DFT results

[HSE06] 3C-SiC (space group F-43m), O on C's site next to a vacancy of C, 3C polytype, charge +1, spin 1/2, about Cs symmetry, nucleus: Si with 4 C at 1.88 to 1.91 Å, 3.06 Å from the atom with the most spin, mean of 2 alike (remark: the isotropic part lacks core polarization): ²⁹Si isotropic hf coupling (A_xx + A_yy + A_zz)/3 = -7.91 MHz, ²⁹Si anisotropic HFCC A_aniso (A∥ = A_iso + 2A_aniso) = -1.22 MHz
[HSE06] Si, Pt_Si–O_i pair, charge -1, spin 1/2, about Cs symmetry, nucleus: Si with 4 Si at 2.36 to 2.37 Å, 5.92 Å from the atom with the most spin, mean of 2 alike (remark: sensitive to the k-mesh; rough, as it's sensitive to the k-mesh; the isotropic part lacks core polarization): ²⁹Si isotropic hf coupling (A_xx + A_yy + A_zz)/3 = -34.0 MHz, ²⁹Si anisotropic HFCC A_aniso (A∥ = A_iso + 2A_aniso) = -4.11 MHz
[PBEsol on HSE06 geometries] beta-Si3N4 (space group P63/m), Zr_Si defect, charge -1, spin 1/2, about Cs symmetry, nucleus: Si with 4 N at 1.67 to 1.76 Å, 2.93 Å from the atom with the most spin, mean of 2 alike (remark: the isotropic part lacks core polarization): ²⁹Si isotropic hf coupling (A_xx + A_yy + A_zz)/3 = -6.08 MHz, ²⁹Si anisotropic HFCC A_aniso (A∥ = A_iso + 2A_aniso) = -4.69 MHz